DFT results

We ran r²SCAN on Si3As2O9 (I-43m, no. 217) and found that its shear elastic modulus is 48 GPa and its Young modulus is 126 GPa.
We ran rev-vdW-DF2 on AuGa8Br8Cl7 (P1) and found that its calculated density is 3.95 g cm⁻³ and its energy above the convex hull of competing phases is 66 meV/atom.
When Tl4TiRu3O14 (R-3m) is calculated with r²SCAN, the maximum on-site magnetic moment is 1.16 μB, the saturation magnetisation μ_0M_s is 0.26 T, the absolute spin polarisation at the Fermi level is 86 % and the ferromagnetic stabilization energy relative to the lowest competing magnetic order is 25.1 meV per magnetic atom.
When Tl2CaSe2 (thallium calcium selenide) (P-3m1, no. 164) is calculated with rev-vdW-DF2, the cell volume per atom is 31 A^3/atom.